First-principles data

DD-PBE0 on HSE06 geometries predicts that the complex formed by a vacant N site and Zr substituting for Al (VN–ZrAl) in wurtzite aluminum nitride (charge 0, spin 1, about Cs symmetry, nucleus: N with 4 Al at 1.87 to 1.91 Å, 3.56 Å from the atom with the most spin, mean of 2 alike) (remark: the sign means little, as η is near 1) has a ¹⁴N quadrupole coupling constant e²qQ/h of -0.15 MHz.

r2SCAN on HSE06 geometries predicts that the complex formed by F substituting for N and Cd substituting for Ga (FN–CdGa) in wurtzite gallium(III) nitride in P63mc (charge 0, spin 1/2, about C1 symmetry, nucleus: N with 4 Ga at 1.93 to 1.95 Å, 1.94 Å from the atom with the most spin, the higher in isotropic coupling's size of 2 such) (remark: this charge is never the stable one) has a ¹⁴N quadrupole coupling constant e²qQ/h of -0.19 MHz and a net unpaired spin inside the atomic Voronoi polyhedron of 0.078 electrons.